SOGGA gives a neutral Te vacancy (site 3 of 4) in W2TiMoTe8 [P1] (24-atom cell, from the pure elements) (remark: doubtful: it includes the strain energy of another functional's geometry) a formation enthalpy of 3.50 eV.
HSE06 predicts that a neutral V vacancy (site 2 of 3) in TiV3C2P2 [P3m1] (32-atom cell, from the pure elements) (remark: doubtful: it includes the strain energy of another functional's geometry) has a formation enthalpy of 4.59 eV.
PET-MAD-S 1.6 (machine-learned potential) gives a neutral S vacancy (V_S) (site 2 of 6) in HgCd₇S₆Te₂ [P3m1] (48-atom cell, chemical potentials of the pure elements) a formation enthalpy of 2.94 eV.
GAM gives a neutral Se vacancy (V_Se) in SnInNi₃Se₂ [R3̄m] (28-atom cell, chemical potentials of the pure elements) a formation enthalpy of 1.33 eV.
r2SCAN+SOC gives a neutral Ti-on-Si antisite defect (Ti_Si) in Rh₂TiSi [I4/mmm] (32-atom cell, chemical potentials of the pure elements) (remark: doubtful: it includes the strain energy of another functional's geometry) a formation enthalpy of 0.82 eV.
mBEEF predicts that a neutral Se vacancy (V_Se) (site 1 of 2) in a sheet of Mo₂SSe₂Te (36-atom cell, chemical potentials of the pure elements) (remark: doubtful: it includes the strain energy of another functional's geometry) has a formation enthalpy of 2.72 eV.
HSE06 predicts that a neutral O vacancy in SrGd2O4 [Fd-3m] (28-atom cell, from the pure elements) (remark: doubtful: it includes the strain energy of another functional's geometry) has a formation enthalpy of 6.46 eV.
TM gives a neutral Se vacancy (V_Se) (site 8 of 8) in Ga₃In₅Se₈ [Pm] (32-atom cell, chemical potentials of the pure elements) (remark: doubtful: it includes the strain energy of another functional's geometry) a formation enthalpy of 2.25 eV.
LDA gives a neutral Ge-on-Si antisite defect (Ge_Si) (site 1 of 6) in Sn₃GeSi₆ [Cm] (30-atom cell, chemical potentials of the pure elements) (remark: doubtful: it includes the strain energy of another functional's geometry) a formation enthalpy of -0.13 eV.
r2SCAN+D4 gives a neutral Al-on-Zn antisite defect (Al_Zn) in Al₃InZn₂O₈ [R3̄m] (28-atom cell, chemical potentials of the pure elements) a formation enthalpy of -0.70 eV.
MACE-MPA-0 (machine-learned potential) predicts that a neutral Sb vacancy (V_Sb) (site 1 of 4) in Al₃PSb₂ [Pm] (48-atom cell, chemical potentials of the pure elements) has a formation enthalpy of 2.24 eV.
r2SCAN+rVV10 gives a neutral Rh-on-Zr antisite defect (Rh_Zr) in Rh₃TiZr₂ [Immm] (36-atom cell, chemical potentials of the pure elements) (remark: doubtful: it includes the strain energy of another functional's geometry) a formation enthalpy of 1.88 eV.
r2SCAN+D3(BJ)-ATM predicts that a neutral O vacancy (next to 1 Si and 2 Sn) in HfSn2SiO8 [Immm] (24-atom cell, from the pure elements) has a formation enthalpy of 4.02 eV.
vdW-DF2 gives a neutral native Sb interstitial (Sbᵢ) in Pd₄Sr₂P₃Sb [P4̄m2] (30-atom cell, chemical potentials of the pure elements) (remark: doubtful: it includes the strain energy of another functional's geometry) a formation enthalpy of 3.44 eV.
HSE06 predicts that a neutral H interstitial in HfTi3VN5 [Cm] (30-atom cell, from the pure elements) (remark: doubtful: it includes the strain energy of another functional's geometry) has a formation enthalpy of 2.09 eV.
r2SCAN predicts that a neutral S vacancy (V_S) in Y₂SSe₂ [Cmcm] (30-atom cell, chemical potentials of the pure elements) has a formation enthalpy of 4.73 eV.
vdW-DF gives a neutral F vacancy (V_F) (next to 1 Li) in HfCaLi₂F₈ [I4̄] (24-atom cell, chemical potentials of the pure elements) (remark: doubtful: it includes the strain energy of another functional's geometry) a formation enthalpy of 7.01 eV.
r2SCAN predicts that a neutral interstitial H atom (Hᵢ) in WV₃ [Fm3̄m] (supercell of 32 atoms, under tungsten-rich conditions) has a formation enthalpy of -0.26 eV.
LDA predicts that a neutral interstitial C atom (Cᵢ) in Y₄SiPTe₂ [P2/m] (32-atom cell, chemical potentials of the pure elements) (remark: doubtful: it includes the strain energy of another functional's geometry) has a formation enthalpy of 1.79 eV.
HSE06 gives a neutral Pt vacancy (V_Pt) (site 2 of 7) in PdPt₇Ge₂Si₆ [Pm] (32-atom cell, chemical potentials of the pure elements) (remark: doubtful: it includes the strain energy of another functional's geometry) a formation enthalpy of 2.72 eV.
BEEF-vdW gives a neutral Tl vacancy (site 2 of 2) in Tl6SI4 [P4/mnc] (44-atom cell, from the pure elements) (remark: doubtful: it includes the strain energy of another functional's geometry) a formation enthalpy of 1.85 eV.
PET-OMAD-S (machine-learned potential) gives a neutral Cd-on-Te antisite (site 1 of 6) in Cd3Hg2ZnTe6 [Pm] (24-atom cell, from the pure elements) a formation enthalpy of 2.05 eV.
MS1 predicts that a neutral Sb-on-Ca antisite defect (Sb_Ca) in Pt₃Ca₂Sb [R3̄m] (24-atom cell, chemical potentials of the pure elements) (remark: doubtful: it includes the strain energy of another functional's geometry) has a formation enthalpy of 1.73 eV.
PBEsol gives a neutral Ni vacancy (V_Ni) in NiPdLaSb₂ [P4/nmm] (30-atom cell, chemical potentials of the pure elements) a formation enthalpy of 0.74 eV.